First-principles data

Q: What does r²SCAN+rVV10 give for the (01-15) surface of CdSn2As2 in R-3m?
A: The E_surf is 0.6 J m-2.

Task: estimate the r²SCAN result for the (0001) facet of Hf2Te3 in #148.
Answer: E_surf 0.6 J m-2

Q: What does r²SCAN give for the (10-12) facet of δ-tungsten mononitride in #187?
A: The E_surf is 1.3 J m-2.

Q: What does r²SCAN+rVV10 give for the (11-20) facet of La3Sb5Zr in #193?
A: The E_surf is 0.9 J m-2.

Q: What does r²SCAN give for the (10-3) facet of Ag2F6Ni in #14?
A: The E_surf is 0.4 J m-2.

Task: estimate the r²SCAN result for the (11-20) surface of HgZnS2 in R3m.
Answer: E_surf 0.3 J m-2

Q: What does r²SCAN give for the (102) facet of Ba2Ga7Pd in #115?
A: The E_surf is 0.8 J m-2.

Q: What does r²SCAN give for the (100) surface of Y2ZnO4 in C2/m?
A: The E_surf is 0.7 J m-2.